DFT results

Y<sub>5</sub>TiZn<sub>6</sub> in Immm was studied in DFT-PBEsol, where its bulk modulus B equals 73 GPa.